Calculated properties

The etch step (*Si)2SiF2 + HF(g) + HF(g) → (*Si)SiF3 + *SiH + HF(g) (HF breaking the Si-Si back bond, with a second HF as the proton's relay; once the site has reacted with 1 HF) on silicon (100)-(2×1) with a single hydrogen on each dimer atom (1.18 nm² cell) was studied in HSE06-D3(BJ)//r²SCAN+rVV10 (remark: not checked against measurements), where its co-adsorption energy of both molecules before reaction (negative if bound) equals -0.60 eV. An Al monovacancy in hexagonal Al5W [P6322] was studied in r²SCAN + transition-state theory with r²SCAN vibrations (remark: this method missed its lab check on diffusion in compounds), where its log10 of the defect's own diffusion coefficient in cm²/s at 300 °C (along c) equals -9.7. the first transition state in the aqueous cleavage of the B-O bond of [B(OH)F2-OSiH3]⁻ (a cluster model of borosilicate glass) by OH⁻ (3 further explicit waters, etchant at 1 mol/L, dissociative path; at this point: B-O breaks) was studied in B3LYP-D4/C-PCM (remark: continuum solvation is poor at so high a charge), where its B-O distance (bond to the leaving group) equals 2.352 Å and its magnitude of the imaginary frequency equals 132 cm-1. Within PBEsol on rescaled r²SCAN geometries, an extra O atom in amorphous Al60Ti40 (in one cell, at the most stable site, with nearby atoms Ti 1.95, Ti 1.95, Ti 1.98, Ti 2.16, Ti 2.19 Å away, without zero-point energy) (remark: not checked against measurements; a learned potential made the glass) is found to have a solution energy at the most stable site (per atom, from triplet O2 gas) of -4.77 eV. Within PBEsol (partly with r²SCAN force constants) + T-matrix and Boltzmann transport, a Ge substitutional on Sn in cassiterite (stannic oxide) (neutral, 1e20 defects/cm³, averaged over directions) (remark: the same calculation in r2SCAN missed its lab check) is found to have a lattice thermal conductivity at 300 K (free paths limited by boundaries to 20 nm) of 10.1 W/(m K), a lattice thermal conductivity at 300 K (free paths limited by boundaries to 100 nm) of 18.6 W/(m K) and a lattice thermal conductivity at 300 K (free paths limited by boundaries to 1000 nm) of 28.5 W/(m K). MnP-type iridium monosilicide [Pnma] was studied in r²SCAN (remark: not checked against measurements; the lattice has imaginary phonons at 295 K in one or more functionals), where its product ρλ of resistivity and mean free path (constant mean free path, along a) equals 66.6 ×10⁻¹⁶ Ω m², its product ρλ of resistivity and mean free path (constant mean free path, along b) equals 8.17 ×10⁻¹⁶ Ω m², its product ρλ of resistivity and mean free path (constant mean free path, along c) equals 24.9 ×10⁻¹⁶ Ω m² and its product ρλ of resistivity and mean free path (constant mean free path, averaged over directions) equals 16.9 ×10⁻¹⁶ Ω m². Within PBE0-D3(BJ), the gas-phase reaction TiCl3(OiPr) → TiCl3(OH) + propene is found to have a magnitude of the transition state's imaginary frequency of 682 cm-1, a C-H distance in the transition state (breaking bond) of 1.179 Å, a O-C distance in the transition state (breaking bond) of 2.454 Å and a O-H distance in the transition state (forming bond) of 1.682 Å. An O atom (bonded to 4 Zn; to 1 In and 3 Zn without the defect; 3.57 Å from the defect) at an O vacancy holding two H (charge +2; as one H on metal and a hydroxyl; the missing O was bonded to 1 In and 3 Zn; nearest metals Zn at 1.9 Å, Zn at 1.9 Å, In at 2.4 Å, Zn at 2.5 Å and Zn at 3.0 Å) in amorphous In-Zn oxide (In:Zn = 1:3) was studied in r²SCAN (remark: such values missed their lab check; a learned potential made the glass; the sign means little, as η is near 1), where its quadrupole coupling C_Q of ¹⁷O equals 1.58 MHz and its field-gradient asymmetry η equals 1. the reaction AlHBr* → AlBr* + H* on Al-terminated Al3Ti(110) was studied in harmonic transition-state theory on rev-vdW-DF2 (remark: this method missed its lab check on barriers), where its log10 of the forward rate constant in s⁻¹ (200 °C) equals 10.0, its log10 of the forward rate constant in s⁻¹ (300 °C) equals 10.6, its log10 of the forward rate constant in s⁻¹ (400 °C) equals 11.0 and its log10 of the backward rate constant in s⁻¹ (300 °C, per site at unit coverages) equals 10.8. Within rev-vdW-DF2//r²SCAN+rVV10, the reaction [C6H6N]* + HfCp(NMe2)3 → NMe2* + [C6H6N]Hf(C5H5)(NMe2)2 (HfCp(NMe2)3 = (cyclopentadienyl)tris(dimethylamido)hafnium) at a full inhibitor layer of aniline (bound by aniline → C6H6N* + ½ H2; 5.4 per nm²) on Cu(111) (clean surface) (1.48 nm² cell) (remark: not checked against measurements; a surface atom is drawn up, over an unknown barrier; an inhibitor lifts off the surface, over an unknown barrier; from a constrained structure, not a true saddle) is found to have a transition-state energy (relative to the separated reactants) of 2.19 eV and an activation barrier (from the adsorbed state) of 2.72 eV. Within DD-PBE0 on r²SCAN geometries, a single La impurity in phosphosilicate glass at 1 P : 8 Si (Fermi level at mid-gap) (remark: not checked against measurements; the glass is a bond-switching model) is found to have a most stable charge state of 1 e. Within r²SCAN+rVV10, a surface Ir atom (bonded to 9 Ir, and to N of the adsorbate; 1.0 Å below the adsorbate-free surface's top heavy atom; one of 2 alike) beside intact adsorbed Ti(NMe2)4 on Ir(111)-(2×2) with 0.25 ML of O in fcc sites (coverage 0.98 per nm²) (remark: partly dissociated, with a bond stretched by over 18%) is found to have a shortest bond length Ir-Ir of 2.67 Å, a longest bond length Ir-Ir of 2.85 Å and a bond length Ir-N (to the adsorbate) of 2.18 Å. a Si dangling bond (backed by three N) near the interface of SiO2 on Si3N4 (2.0 Å into the amorphous Si3N4 from interface 1) was studied in HSE06 (remark: one site in one model; this method missed its lab check), where its transition level above valence band of amorphous SiO2 (0/-1) equals 5.20 eV and its transition level below conduction band of amorphous SiO2 (0/-1) equals 2.28 eV. Within optB88-vdW//rev-vdW-DF2, the reaction Al(acac)* → Al* + acac* on Al/Sc-terminated Al3Sc(111) (acac: acetylacetonate) (remark: this method puts whole depositions too far uphill) is found to have a reaction energy (each species adsorbed separately) of -0.13 eV. Within optB88-vdW//r²SCAN+rVV10, the reaction O-H* + Hf(NMe2)4 → O-Hf(NMe2)3* + HNMe2 (Hf(NMe2)4 = tetrakis(dimethylamido)hafnium) at a full inhibitor layer of (dimethylamino)trimethylsilane (bound by SiMe3(NMe2) + H* → SiC3H9* + C2H7N; 3.0 per nm²) on hydroxylated monoclinic ZrO2(-111), with 4.5 bridging OH per nm² (1.33 nm² cell) (remark: not checked against measurements; from a constrained structure, not a true saddle) is found to have a transition-state energy (relative to the separated reactants) of 3.11 eV, an activation barrier (from the adsorbed state) of 4.03 eV and a shift of the transition-state energy by the inhibitor (inhibited less uninhibited surface, each at its best site) of 5.33 eV. [PdCl(OH)(H2O)2] in aqueous solution (square planar, singlet) was studied in B3LYP-D4/C-PCM with no outer waters, where its bond length from Pd to Cl equals 2.298 Å, its bond length from Pd to hydroxide equals 1.958 Å, its shortest bond length from Pd to water equals 2.116 Å and its longest bond length from Pd to water equals 2.127 Å.